Computed values

SrGa$_2$P$_2$ [R$\bar{3}$m, rhombohedral] by optB88-vdW => lowest zone-center optical phonon frequency (negative if imaginary) 83.09 cm^-1
LaReSi$_2$ [Cmcm, orthorhombic] by r2SCAN meta-GGA => lowest zone-center optical phonon frequency (negative if imaginary) 93.38 cm^-1
Sr4N2ClI [R-3m] by PET-OMat-S (machine-learned potential) => lowest zone-center optical phonon frequency (negative if imaginary) 39.45 cm^-1, mean κ$_{lat}$ (T = 300 K) 2.314 W m-1 K-1, lattice thermal conductivity perpendicular to the c axis at 300 K 2.962 W m-1 K-1, κ$_L$ along the c axis at 300 K 1.018 W m-1 K-1, average lattice thermal conductivity of the isotopically pure crystal at 300 K 2.325 W m-1 K-1
MgNb2Ni3 [P4/mmm], +0.8% biaxial strain in the (001) plane by r2SCAN meta-GGA => lowest zone-center optical phonon frequency (negative if imaginary) 96.65 cm^-1
RbPbH2 [C2] by DFT (PBEsol) => lowest zone-center optical phonon frequency (negative if imaginary) 30.85 cm^-1, mean high-frequency relative permittivity 4.303, long-wavelength index of refraction (isotropic average) 2.074
SrO$_2$ [Cmcm, orthorhombic], (001) biaxial strain, ε = +2% by DFT (PBEsol) => lowest zone-center optical phonon frequency (negative if imaginary) 107.9 cm^-1, mean high-frequency relative permittivity 2.809, long-wavelength index of refraction (isotropic average) 1.676
SrInN [P4/nmm] by HSE06 hybrid DFT => lowest zone-center optical phonon frequency (negative if imaginary) 83.71 cm^-1
ordered Ag$_2$CdIn$_{0.5}$Ga$_{0.5}$ [Cmmm, orthorhombic] by r2SCAN meta-GGA => lowest zone-center optical phonon frequency (negative if imaginary) 20.90 cm^-1
Y$_2$CoNiB$_2$N$_2$ [P$\bar{4}$m2, tetragonal] by DFT (PBEsol) => lowest zone-center optical phonon frequency (negative if imaginary) 152.2 cm^-1, basal-plane resistivity due to electron-phonon scattering at 300 K 23.38 μΩ-cm, 300 K lattice-scattering resistivity along c 17.36 μΩ-cm, λ$_{ep}$ 0.433, 300 K electron mean free path 8.009 nm
RbAgZnS2 [C2/c] by DFT (PBEsol) => lowest zone-center optical phonon frequency (negative if imaginary) 36.87 cm^-1
PbSWO$_6$ [P3, trigonal] by HSE06 hybrid DFT => lowest zone-center optical phonon frequency (negative if imaginary) 37.07 cm^-1
W$_3$Cr [Cmmm, orthorhombic] by HISS => lowest zone-center optical phonon frequency (negative if imaginary) 107.8 cm^-1
TaNbCo$_3$Cu [R3m, rhombohedral], ε$_{biax}$ = +3% in the (0001) plane, all other strains zero by HSE06 hybrid DFT => lowest zone-center optical phonon frequency (negative if imaginary) -56.54 cm^-1
Ba$_2$YTaO$_6$ [C2/m, monoclinic] by DFT (PBEsol) => lowest zone-center optical phonon frequency (negative if imaginary) 30.22 cm^-1, mean high-frequency relative permittivity 4.700, long-wavelength index of refraction (isotropic average) 2.168
Al4PAs3 [R3m] by DFT (PBEsol) => lowest zone-center optical phonon frequency (negative if imaginary) 58.74 cm^-1, mean high-frequency relative permittivity 9.222, mean κ$_{lat}$ (T = 300 K) 44.28 W m-1 K-1, lattice thermal conductivity perpendicular to the c axis at 300 K 48.52 W m-1 K-1, average lattice thermal conductivity of the isotopically pure crystal at 300 K 44.28 W m-1 K-1, long-wavelength index of refraction (isotropic average) 3.037
La$_2$Ge$_2$Se [R$\bar{3}$m, rhombohedral], under 4 GPa by HSE06 hybrid DFT => lowest zone-center optical phonon frequency (negative if imaginary) 99.72 cm^-1
WGe$_2$ [I4/mmm, tetragonal], uniaxially strained by +1% along [110], zero transverse strain by PET-MAD-S 1.6 (machine-learned potential) => lowest zone-center optical phonon frequency (negative if imaginary) 157.0 cm^-1
H [P63/mmc], at 1 GPa by DFT-LDA => lowest zone-center optical phonon frequency (negative if imaginary) -212.0 cm^-1
Ga$_7$PAs$_6$ [I$\bar{4}$m2, tetragonal] by DFT (PBEsol) => lowest zone-center optical phonon frequency (negative if imaginary) 48.16 cm^-1
ScHfO [P4/nmm] by SevenNet-0 (machine-learned potential) => lowest zone-center optical phonon frequency (negative if imaginary) 85.60 cm^-1
WTiS$_2$Se$_2$ [P$\bar{6}$m2, hexagonal] by HSE06+D3(BJ) => lowest zone-center optical phonon frequency (negative if imaginary) 30.42 cm^-1
CaMg$_2$Ag$_3$ [P4/mmm, tetragonal] by optPBE-vdW => lowest zone-center optical phonon frequency (negative if imaginary) 64.17 cm^-1
CaRuRhAs$_2$ [I$\bar{4}$m2, tetragonal] by DFT (PBEsol) => lowest zone-center optical phonon frequency (negative if imaginary) 126.2 cm^-1, basal-plane resistivity due to electron-phonon scattering at 300 K 50.78 μΩ-cm, 300 K lattice-scattering resistivity along c 22.30 μΩ-cm, λ$_{ep}$ 0.464, 300 K electron mean free path 5.508 nm
AgF$_2$ [P2$_1$/c, monoclinic], (001) biaxial strain, ε = +0.5% by r2SCAN meta-GGA => lowest zone-center optical phonon frequency (negative if imaginary) 46.95 cm^-1